When Mg3 Pd8 Pt1 (R3̄m) is calculated with AM05, the density of states within about 0.4 eV of the Fermi level is 0.649 states/eV per atom.

When Au7 Cu2 In2 (Immm) is calculated with vdW-DF2, the density of states within about 0.4 eV of the Fermi level is 0.306 states/eV per atom.

When TiCr2VC2 (P63/mmc) (on the lattice of TiCr2AlC2) is calculated with r2SCAN (remark: doubtful), the density of states within about 0.4 eV of the Fermi level is 0.622 states/eV per atom, the spin polarisation near the Fermi level is -8.08 % and the largest spin moment on one atom is 1.840 μB.

When Mo2 Se8 Ti1 W1 (P3m1) is calculated with r2SCAN, the density of states within about 0.4 eV of the Fermi level is 0.147 states/eV per atom.

We ran OFR2 on Hf1 Mg1 Rh4 Zn2 (P4/mmm) (ordering with P4/mmm symmetry, 100% of pairs unlike) and found that its density of states within about 0.4 eV of the Fermi level is 0.394 states/eV per atom.

When Ag3 Cu1 Zn1 (Cm) is calculated with HSE06, the density of states within about 0.4 eV of the Fermi level is 0.227 states/eV per atom.

When Co8 Ta1 Ti1 W2 (P3m1) is calculated with PBEsol, the density of states within about 0.4 eV of the Fermi level is 1.472 states/eV per atom, the shear modulus (Hill average) is 120.5 GPa, the Young's modulus (Hill average) is 316.9 GPa, the elastic constant C11 is 494.2 GPa, the elastic constant C12 is 191.9 GPa and the elastic constant C13 is 174.7 GPa.

When C4 Mo1 Si2 Ta1 (P3m1) is calculated with HSE06, the density of states within about 0.4 eV of the Fermi level is 0.292 states/eV per atom.

When Ag2 Au1 Cu3 Zn8 (Pm) (at 10 gigapascals) is calculated with r2SCAN (remark: doubtful: the cell's symmetry or starting geometry may have kept it from a lower structure), the density of states within about 0.4 eV of the Fermi level is 0.208 states/eV per atom.

We ran MGGAC on Co7 Cu1 Nb1 Ta3 (P3m1) and found that its density of states within about 0.4 eV of the Fermi level is 0.916 states/eV per atom, its spin polarisation near the Fermi level is 16.38 % and its largest spin moment on one atom is 1.585 μB.

We ran SCAN on MnP-type IrSi (Pnma) and found that its density of states within about 0.4 eV of the Fermi level is 0.412 states/eV per atom.

We ran r2SCAN on Ba1 Nb3 O8 (C2/m) and found that its density of states within about 0.4 eV of the Fermi level is 0.417 states/eV per atom.

We ran optB86b-vdW on Nb2Ni (Fmmm) (Fmmm order) and found that its density of states within about 0.4 eV of the Fermi level is 0.878 states/eV per atom.

We ran r2SCAN on FeIrO4 (I41md) and found that its density of states within about 0.4 eV of the Fermi level is 0.410 states/eV per atom, its spin polarisation near the Fermi level is 26.61 % and its largest spin moment on one atom is 3.860 μB.

When Co7 Mo3 Nb1 W2 (R3m) is calculated with r2SCAN, the density of states within about 0.4 eV of the Fermi level is 1.063 states/eV per atom, the spin polarisation near the Fermi level is -22.39 % and the largest spin moment on one atom is 1.826 μB.

When Ga1 In5 Te8 (I4̄) (+1.5% uniaxial strain parallel to [001]) is calculated with r2SCAN, the density of states within about 0.4 eV of the Fermi level is 0.293 states/eV per atom, the energy relative to the unstrained cell is 0.653 meV/atom and the uniaxial stress, positive in tension is 0.406 GPa.